Simulation summary

Within optB86b-vdW, a 4-layer stack of H-MoTe2 in AbA BcB CbC BcB stacking (site order: bottom to top, uppercase = anion) (remark: not checked against measurements) is found to have a VB edge position relative to E_vac on the upper side of -4.956 eV and a CBM energy referenced to the top-surface vacuum level of -4.129 eV.

a parallel bilayer of ZrS2 on H-MoTe2 in AbA BcA stacking (sites lettered from the bottom, anions in capitals, strained to a common lattice) was studied in LDA (remark: not checked against measurements; rough, as the gap is nearly or fully closed), where its VB edge position relative to E_vac on the upper side equals -5.698 eV and its CBM energy referenced to the top-surface vacuum level equals -5.708 eV.

Within LDA, antiparallel bilayer HfS₂ with AbC AcB stacking (under +4% biaxial strain, stacking listed bottom to top, anions in uppercase) (remark: not checked against measurements) is found to have a VB edge position relative to E_vac on the upper side of -6.580 eV and a CBM energy referenced to the top-surface vacuum level of -5.292 eV.

Within rev-vdW-DF2, a bilayer of H-MoSTe (S-Mo-Te from the bottom) on MoSe2 in AbA CbC stacking (sites lettered from the bottom, anions in capitals, strained to a common lattice) (remark: not checked against measurements) is found to have a VB edge position relative to E_vac on the upper side of -3.922 eV and a CBM energy referenced to the top-surface vacuum level of -3.535 eV.

Within LDA, a two-dimensional NbOBr₂ monolayer with the NbOI₂-type lattice (biaxial strain of -4%, optimized from a polar starting geometry) (remark: not checked against measurements; it has no polar well) is found to have a VB edge position relative to E_vac on the upper side of -5.810 eV and a CBM energy referenced to the top-surface vacuum level of -5.183 eV.

Within HSE06 on r2SCAN+rVV10 geometries, an antiparallel bilayer of CdI2-type CaCl2 on InSe in AbbA CbA stacking (stacking written from the bottom layer up, anion sites capitalized, lattice mismatch fully accommodated by strain) (remark: not checked against measurements) is found to have a vacuum-aligned VBM (upper-side vacuum as zero, at 0.22 of the Γ-to-K path) of -6.346 eV, a VBM weight on layer 1 from the bottom of 98 %, a VBM weight on layer 2 from the bottom of 2 %, a conduction band minimum at Γ relative to the top vacuum level of -4.022 eV, a fraction of the CBM probability density in layer 1 from the bottom of 98 % and a fraction of the CBM probability density in layer 2 from the bottom of 2 %.

Within rev-vdW-DF2, an AcBbA BcCaB-stacked α-In₂Se₃ bilayer with the fourfold-coordinated sides facing inward (out-of-plane pressure of 8 GPa, stacking labeled bottom to top, anions in uppercase) (remark: not checked against measurements; a layer's own planes slip at some shifts, so it may keep its form only by symmetry; the stacking is a saddle in r2SCAN+rVV10 once the layers' own planes may shear) is found to have a VB edge position relative to E_vac on the upper side of -6.628 eV and a CBM energy referenced to the top-surface vacuum level of -6.096 eV.

a 5-layer stack of WSe2 in AbA BcB CaC BcB AbA stacking (site order: bottom to top, uppercase = anion) was studied in rev-vdW-DF2 with spin-orbit coupling (remark: not checked against measurements), where its valence band maximum at the Γ point with respect to the top-surface vacuum level equals -4.960 eV, its VBM weight on layer 1 from the bottom equals 3 %, its VBM weight on layer 2 from the bottom equals 24 %, its VBM weight on layer 3 from the bottom equals 45 %, its VBM weight on layer 4 from the bottom equals 24 % and its VBM weight on layer 5 from the bottom equals 3 %.

Within rev-vdW-DF2, 5-layer WS₂ with AbA BaB AcA BaB AbA stacking (site order: bottom to top, uppercase = anion) (remark: not checked against measurements) is found to have a VB edge position relative to E_vac on the upper side of -5.334 eV and a CBM energy referenced to the top-surface vacuum level of -4.270 eV.

monolayer MoS2 on a polar monolayer of α-In2Se3 (√7×√7 on 2×2 cells, rotated by 19°, the polar layer strained to fit, the polar layer's dipole away from MoS2, which lies on its sixfold side) was studied in rev-vdW-DF2 with spin-orbit coupling (remark: not checked against measurements), where its valence band maximum relative to the vacuum above (at K in the supercell's folded zone) equals -6.093 eV, its VBM weight on layer 1 from the bottom equals 0.00 %, its VBM weight on layer 2 from the bottom equals 100 %, its CBM at Γ of the folded supercell Brillouin zone, referenced to the top vacuum level equals -5.753 eV, its fraction of the CBM probability density in layer 1 from the bottom equals 80 % and its fraction of the CBM probability density in layer 2 from the bottom equals 20 %.

an antiparallel bilayer of boron phosphide on MoS2 in AbA Cb stacking (sites lettered from the bottom, anions in capitals, strained to a common lattice) was studied in r2SCAN+rVV10 (remark: not checked against measurements), where its K-point valence band edge referenced to the upper vacuum level equals -5.328 eV, its VBM weight on layer 1 from the bottom equals 10 %, its VBM weight on layer 2 from the bottom equals 90 %, its conduction band edge at K with respect to the vacuum level above the slab equals -4.267 eV, its fraction of the CBM probability density in layer 1 from the bottom equals 48 % and its fraction of the CBM probability density in layer 2 from the bottom equals 52 %.

Within rev-vdW-DF2 with spin-orbit coupling, monolayer MoS₂ supported by a polar CuGaP₂Se₆ monolayer (MoS₂ (2×2) on the copper side of the polar monolayer (1×1), the latter strained to match and polarized toward the interface) (remark: not checked against measurements) is found to have a valence band maximum relative to the vacuum above (at Γ in the supercell's folded zone) of -5.644 eV, a VBM weight on layer 1 from the bottom of 99 %, a VBM weight on layer 2 from the bottom of 1 %, a CBM at Γ of the folded supercell Brillouin zone, referenced to the top vacuum level of -4.742 eV, a fraction of the CBM probability density in layer 1 from the bottom of 93 % and a fraction of the CBM probability density in layer 2 from the bottom of 7 %.